Calculated properties

DFT-LDA run on CuIn (P3m1) finished: DOS within ~0.2 eV of E_F = 0.368 states/eV per atom, ⟨v_F⟩ = 8.910 10⁵ m/s